{"compound": "AlMe2Cl adsorbed on bare hexagonal La2O3(0001)", "system": "coverage 0.83 per nm², intact", "method": "r2SCAN+rVV10", "minimum C-La distance between adsorbate C and surface La [Å]": 3.14, "minimum Cl-La distance between adsorbate Cl and surface La [Å]": 3.05, "minimum Al-O distance between adsorbate Al and surface O [Å]": 1.79, "largest Δr(Al–Cl) upon adsorption [Å]": 0.112, "largest Δr(Al–C) upon adsorption [Å]": 0.042}
{"compound": "clean Si0.25Ge0.75(001) 2x1", "system": "reaction GeH4(g) → GeH3* + H* (dissociative adsorption) at the two atoms of one dimer (bare Si and bare Si), 2.51 nm² surface cell", "method": "RPBE//r2SCAN+rVV10", "remark": "r2SCAN+rVV10 missed its lab check on barriers; one random arrangement of the alloy", "forward reaction barrier from the adsorbed state [eV]": 0.37, "relative energy of the transition state (zero = separated reactants) [eV]": 0.40, "reverse activation energy [eV]": 2.11}